DFT results

Formula, Symmetry, Case, Functional, Remark, Result
"trifluoroacetylacetone (enol) adsorbed on bare Ge(100), with buckled dimers (p(2×2))", -, 0.78 intact molecules per nm², r2SCAN+rVV10, -, surface deformation energy 0.53 eV; deformation energy of the adsorbate 2.72 eV; interaction energy between the deformed adsorbate and the deformed surface -4.92 eV; non-local dispersion part of the adsorption energy -0.45 eV
the gas-phase dissociative ionization e⁻ + Si(NEtMe)(OMe)3 → Si(OMe)3 + NEtMe⁺ (rearranged) + 2 e⁻, -, -, r2SCAN-D4//ωB97X-D3(BJ), not checked against measurements, thermochemical threshold E_th(0 K) 9.34 eV
amorphous oxide with a metal composition of In:Ga:Zn = 4:1:1, -, "O atom (bonded to 4 In; 2.76 Å from the defect) at an O vacancy (charge 0; the missing O was bonded to 3 In and 1 Zn; nearest metals In at 1.9 Å, In at 2.0 Å, In at 2.4 Å, Zn at 2.7 Å and Ga at 3.6 Å)", LAK on r2SCAN geometries, such values missed their lab check; a learned potential made the glass; it may ionize in a larger cell, nuclear quadrupole coupling constant C_Q of ¹⁷O -2.49 MHz
neutral He atom interacting with a neutral Rh atom in vacuum, -, "lowest-lying state found, measured from the free-atom dissociation limit", scalar-relativistic LDA, not checked against measurements, energy relative to the separated atoms at R = 0.7 Å 64.10 eV; energy relative to the separated atoms at R = 0.8 Å 37.64 eV; energy relative to the separated atoms at R = 0.9 Å 22.07 eV; energy relative to the separated atoms at R = 1 Å 12.68 eV; energy relative to the separated atoms at R = 1.1 Å 7.023 eV; energy relative to the separated atoms at R = 1.2 Å 3.662 eV
gaseous Cr(CO)5(py), -, py: pyridine, PBE0-D3(BJ), -, "permanent dipole moment 7.15 D; E(HOMO) -6.24 eV; computed HOMO–LUMO gap 4.25 eV; zero-point vibrational energy 353.8 kJ/mol; standard molar entropy S°_m(298 K) 538 J/(mol K); strongest infrared absorption peak, harmonic wavenumber 2055 cm-1"
the fourth transition state in the aqueous cleavage of the Si-Ge bond of Si(OSiH3)3-GeH3 (a cluster model of SiGe under its native oxide) by F⁻, -, "3 further explicit waters, etchant at 1 mol/L, associative path; at this point: H transfer", ωB97M-V/SMD//B3LYP-D4, -, IAO charge on the central Si atom 1.89 e; charge of the departing Ge atom in the intrinsic atomic orbital basis -0.16 e
Al, No. 225, "tensile loading in the [110] direction, uniaxial stress state", DFT-PBEsol, the same calculation in r2SCAN missed its lab check, ideal strength in tension (first peak of the true stress vs. strain curve) 4.98 GPa
reaction BH3* + F* → BH2* + HF* on Ir(111) precovered with 7.8 F per nm², -, cell cross-section 1.03 nm^2, harmonic transition-state theory on RPBE//rev-vdW-DF2, "may be too fast, as any rise to the separated fragments isn't counted", "common logarithm of the rate constant of the forward reaction in s⁻¹ per site, at 200 °C and unit coverages 7.2; common logarithm of the rate constant of the forward reaction in s⁻¹ per site, at 300 °C and unit coverages 8.3; common logarithm of the rate constant of the forward reaction in s⁻¹ per site, at 400 °C and unit coverages 9.0"
InGaZnO4 in a low-density amorphous state at 4.75 g/cm³, -, "O atom (neighbours Ga at 1.86 Å (which has 4 O), Zn at 1.99 Å (4 O), In at 2.13 Å (5 O); 1.7 Å from the defect) at an O vacancy (charge +2; the missing O was bonded to 1 In, 1 Ga and 1 Zn; nearest metals Zn at 2.0 Å, In at 2.3 Å, Ga at 2.9 Å, Zn at 3.2 Å and Ga at 3.3 Å), smeared by 1 eV, energy axis anchored to the peak position measured for ZnO", r2SCAN with half a core hole, such values missed their lab check; a learned potential made the glass, "photon energy at which the O K-edge absorption cross section first reaches 0.25 Mb 531.59 eV; centre of gravity of the oxygen K-edge X-ray absorption spectrum over 528–548 eV 538.78 eV; E_peak (O K-edge XAS, peak 1 of 3) 534.8 eV; hν at the 2nd of 3 O K-edge absorption maxima 540.1 eV; position of the 3rd of 3 oxygen K-edge X-ray absorption peaks 546.0 eV"
interstitial H near the monoclinic HfO2(001)/amorphous SiO2 interface, -, "0.5 Å into the amorphous SiO2 from interface 1, bonded to 1 O at charge +1, bonded to 2 Hf at charge -1, Fermi level at the VBM of monoclinic HfO2, against H2 molecules", HISS, one site in one model; not checked against measurements, defect formation energy E_f for q = +1 -4.47 eV
gas-phase reaction La(OAc)3 → La(OAc)2 + OAc, -, -, PBE0-D3(BJ), -, "shortest La-O bond to the ligand that leaves, measured in the reactant before dissociation 2.434 angstrom; longest La-O bond length to the leaving ligand in the reactant 2.437 angstrom; summed Wiberg-Mayer bond order to the departing ligand 0.83; net Bader charge on the leaving group in the reactant -0.77 e; D_e to unrelaxed fragments 589 kJ/mol"
gas-phase reaction WF6 + Si(OH)(NH2)3 → W(OSi(NH2)3)F5 + HF, -, second reactant: a molecular model of a silanol on nitride; surface modeled: silicon nitride, transition-state theory with Eckart tunneling on r2SCAN-D4//ωB97X-D3(BJ), not checked against measurements, log₁₀ of the second-order rate constant (cm³ molecule⁻¹ s⁻¹) in the infinite-pressure limit at 100 °C -20.0; log₁₀ of the second-order rate constant (cm³ molecule⁻¹ s⁻¹) in the infinite-pressure limit at 200 °C -19.0; log₁₀ of the second-order rate constant (cm³ molecule⁻¹ s⁻¹) in the infinite-pressure limit at 300 °C -18.3; log₁₀ of the second-order rate constant (cm³ molecule⁻¹ s⁻¹) in the infinite-pressure limit at 400 °C -17.8
"HexSH adsorbed on hydroxylated monoclinic ZrO2(-111), with 4.5 bridging OH per nm²", -, "coverage 0.75 per nm², reacted: split into C6H13S (on Zr) and H (on O), 1 S-H bond opened", rev-vdW-DF2//r2SCAN+rVV10, not checked against measurements; other products may be lower, "reactive chemisorption energy, gas-phase reference (negative = exothermic) -1.11 eV"
bare Ru(0001) as against amorphous SiO2 with 4.1 × 10¹⁴ OH/cm², -, "initial uptake of (1-ethyl-1,4-cyclohexadiene)(ethylbenzene)ruthenium after the inhibitor butylphosphonic acid (100 Pa; a full layer wherever it stays), P_prec = 10 Pa", transition-state theory on rev-vdW-DF2//r2SCAN+rVV10 (no better than guessing on published processes), "this method missed its lab check on sticking probabilities; first steps on ideal surfaces, not a film's selectivity; one patch of a glass that a learned potential made; the reference surface relaxed to a lower form; the slab has a lower form; this approach missed its lab check on selectivity; uptake on Ru(0001) may be too low; uptake on SiO2 may be too low", log10(R_Ru(0001)/R_SiO2) for uptake at 150 °C -46.7; log10(R_Ru(0001)/R_SiO2) for uptake at 250 °C -38.6
sapphire (Al2O3), -, "substitutional Zn on the Al site, q = 0, S = 1/2, approximately C1 symmetry", DFT-HSE06, -, combined contribution of all aluminum atoms to the net spin magnetisation -0.01 electrons; combined contribution of all oxygen atoms to the net spin magnetisation 0.89 electrons; combined contribution of all zinc atoms to the net spin magnetisation 0.13 electrons
gaseous AlCl2(NMe2), -, name: dichloro(dimethylamido)aluminium, ωB97X-D3(BJ), -, energy of zero-point vibrations 2.360 eV
gas-phase silylation Mo((CH3)3CN)2(N(CH3)2)2 + Si2H6 → Mo((CH3)3CN)2(N(CH3)2)(SiH3) + SiH3N(CH3)2, -, -, transition-state theory with Eckart tunneling on PBE0-D3(BJ)//ωB97X-D3(BJ), not checked against measurements, log₁₀ of the second-order rate constant (cm³ molecule⁻¹ s⁻¹) in the infinite-pressure limit at 100 °C -26.6; log₁₀ of the second-order rate constant (cm³ molecule⁻¹ s⁻¹) in the infinite-pressure limit at 200 °C -24.6; log₁₀ of the second-order rate constant (cm³ molecule⁻¹ s⁻¹) in the infinite-pressure limit at 300 °C -23.3; log₁₀ of the second-order rate constant (cm³ molecule⁻¹ s⁻¹) in the infinite-pressure limit at 400 °C -22.3
reaction Al(C2H5)3(g) + Ni(CO)4(g) → NiAl(s) + 3 C2H4(g) + 4 CO(g) + 3/2 H2(g), -, -, rev-vdW-DF2, "this method missed its lab check, putting depositions too far uphill", "ΔE_elec of reaction 4.19 eV; thermodynamic driving force as ΔG of reaction at 200 °C, each gas at 1 bar -0.50 eV; thermodynamic driving force as ΔG of reaction at 300 °C, each gas at 1 bar -1.35 eV; thermodynamic driving force as ΔG of reaction at 400 °C, each gas at 1 bar -2.19 eV"
"tin-doped Hf0.5Zr0.5O2 in the polar Pca2_1 phase, Sn on 6.25% of cation sites", -, "single-domain (001) epitaxial film at -2% in-plane biaxial strain, single Hf15Zr15Sn2O64 SQS, 1 ∥ long axis, 3 ∥ polarization defined relative to the fluorite phase", DFT-r2SCAN, not checked against measurements, elastic stiffness constant C44 96 GPa; elastic stiffness constant C55 97 GPa; elastic stiffness constant C66 147 GPa
gas-phase dissociative ionization e⁻ + HfCl4(SMe2) → HfCl4 + Me2S⁺ + 2 e⁻, -, -, B2GP-PLYP-D3(BJ)//ωB97X-D3(BJ), not checked against measurements, thermochemical threshold E_th(0 K) 9.41 eV
aqueous [Pb(OH)(H2O)4]⁺, -, "roughly square pyramidal, singlet", B3LYP-D4/C-PCM with 12 explicit outer waters, -, average Pb–O(hydroxide) bond length 2.284 angstrom; mean Pb–O(aqua) distance 2.663 angstrom; ⟨n_HB⟩ donated to outer-shell waters 8; average number of H-bonds accepted from outer-shell waters 5.5
ring opening of SiH2(SiH2)4 (an amorphous Si cluster model) by HF2⁻ in aqueous solution at the Si-Si bond of SiH2-SiH2, -, "3 added explicit waters, c(etchant) = 1 mol/L, along the associative path", ωB97M-V/C-PCM//B3LYP-D4, "this method missed its lab check; rough, as its top isn't a saddle", "free energy of activation ΔG_act (25 °C, max. rise from reactants or any prior minimum) 79.2 kJ/mol; log₁₀(k_TST/s⁻¹) per bond (25 °C, [etchant] = 1 M) -1.1"
HfZrO4, No. 7, "substitutional C on the O site, polar orthorhombic phase, Hf and Zr in alternate (001) planes, charge -1, spin 1/2, on the O site with 2 Hf and 2 Zr at a mean 2.19 Å, about C1 symmetry, nucleus: Hf with 6 O at 2.08 to 2.31 Å and 1 C at 2.23 Å, 2.23 Å from the atom with the most spin", PBEsol on HSE06 geometries, this charge is never the stable one; the isotropic part lacks core polarization, ¹⁷⁷Hf Fermi contact hyperfine interaction 59.4 MHz; dipolar ¹⁷⁷Hf hyperfine coupling constant T (A∥ = a_iso + 2T) 10.7 MHz
Sc3Ni4Ge4, No. 71, "structure optimized with r2SCAN, axes chosen so that c > b > a", r2SCAN + SOC, -, areal ballistic conductance for transport normal to the (111) plane 0.355 ×10¹⁵ S/m²
"Si(111), with one H on each top Si atom", -, "ordered monolayer of the alkyne C8H6 (Si-H* + R-C≡CH → Si-CH=CHR*, R = phenyl), 3.13 molecules per nm², 2 per cell", optB88-vdW on rev-vdW-DF2 geometries, not checked against measurements, energy of reaction per attached molecule starting from the unfunctionalised substrate and the gas (negative if downhill) -2.45 eV
reaction of SiH2Cl2 with HN(CH3)2 to form SiHCl2N(CH3)2 and H2 in the gas phase, -, -, transition-state theory with Eckart tunneling on ωB97M-V//ωB97X-D3(BJ), this method missed its lab check on rates, log₁₀ of the second-order rate constant (cm³ molecule⁻¹ s⁻¹) in the infinite-pressure limit at 100 °C -30.1; log₁₀ of the second-order rate constant (cm³ molecule⁻¹ s⁻¹) in the infinite-pressure limit at 200 °C -27.0; log₁₀ of the second-order rate constant (cm³ molecule⁻¹ s⁻¹) in the infinite-pressure limit at 300 °C -24.9; log₁₀ of the second-order rate constant (cm³ molecule⁻¹ s⁻¹) in the infinite-pressure limit at 400 °C -23.3
NbAs, No. 109, "[010](001) slip, d = 1.97 Å between the atomic planes on either side of the cut", PBEsol on r2SCAN geometries, not checked against measurements, unstable stacking fault energy γ_usf with relaxation only normal to the slip plane 1831 mJ/m²
structural model 2 of SiO2 on (001)-oriented Si, -, O atom (bonded to 2 Si at 1.65 to 1.75 Å with an angle of 142°; 2.5 Å from the defect's centre; 2.1 Å into the Si from the interface) at a regular Si-Si bond with added H (charge -1; 1.6 Å into the Si from the interface) in a stack, PBEsol ΔSCF on HSE06 geometries, atoms' shifts narrowly missed their lab check; one small model of the interface, O 1s core-level shift (CLS) referenced to the same atom in the defect-free cell -1.03 eV; initial-state component of the O 1s CLS vs. the same atom in the defect-free cell -0.94 eV; final-state relaxation contribution to the O 1s BE shift vs. the same atom with no defect -0.09 eV
neutral Ti atom interacting with a neutral Cs atom in vacuum, -, for the lowest-energy unrestricted determinant found, scalar-relativistic LDA, unlike r2SCAN's, twice the total spin projection (2S_z) at 0.4 Å 3; twice the total spin projection (2S_z) at 1.5 Å 3
Sn_Si defect 4.2 Å beneath the Si-terminated MnP-type RhSi(011) surface, -, axes chosen so that b < a < c, RPBE on rescaled rev-vdW-DF2 geometries, the same calculation in rev-vdW-DF2 missed its lab check on pure metals, formation energy of substitutional Sn on the Si site (relative to bulk solid α-Sn and Si) 1.64 eV
the reaction SiCl2SiCl3* → SiCl3* + SiCl2* on Si-terminated NiSi2(111), -, -, optB88-vdW//rev-vdW-DF2, not checked against measurements, ΔE_r (each adsorbed species calculated separately) -0.24 eV
non-crystalline In-Zn oxide of metal composition In:Zn = 1:2, -, "O atom (bonded to 2 In and 1 Zn at 1.90 to 2.17 Å), pristine, quenched model 2", r2SCAN with semicore states, such values missed their lab check; a learned potential made the glass, nuclear quadrupole coupling constant C_Q of ¹⁷O 4.50 MHz